[LAK ΔSCF on r2SCAN geometries] amorphous Ga-Zn mixed oxide with a molar Ga-to-Zn ratio of 1:1, Zn atom (with a share of the trapped electrons; neighbours O at 1.92, 2.05 and 2.29 Å; nearest metal Ga at 2.33 Å; 4.18 Å from the defect) at interstitial H (charge -1; as a hydroxyl; nearest metals Zn at 2.4 Å, Zn at 2.4 Å, Zn at 2.5 Å, Zn at 2.6 Å and Ga at 2.7 Å) (remark: not checked against measurements; a learned potential made the glass; metals trap two of the electrons; includes a lasting rearrangement of the glass; without the cell's charged background, about 0.2 eV higher per unit of positive charge): Zn 2p XPS binding energy shift vs. the mean over Zn atoms in the defect-free film = -0.13 eV
[HSE06 ΔSCF on r2SCAN geometries] In-Ga-Zn oxide (amorphous, 1:3:6 metal atomic ratio), Zn atom (neighbours O at 1.90, 1.93 and 2.08 Å; H at 1.68 Å; nearest metal Ga at 3.05 Å; 1.68 Å from the defect) at an O vacancy with one H 4.0 Å away (charge -1; as H on metal; the missing O was bonded to 2 Ga and 2 Zn; the metals nearest to the vacant site are Ga at 1.3 Å, Zn at 1.8 Å, Zn at 2.0 Å, Zn at 3.1 Å and Ga at 3.6 Å) (remark: not checked against measurements; a learned potential made the glass; metals trap two of the electrons, and in HSE06 such forms are almost never as stable as charge +1; includes a lasting rearrangement of the glass; without the cell's charged background, about 0.2 eV higher per unit of positive charge): Zn 2p XPS binding energy shift vs. the mean over Zn atoms in the defect-free film = -0.36 eV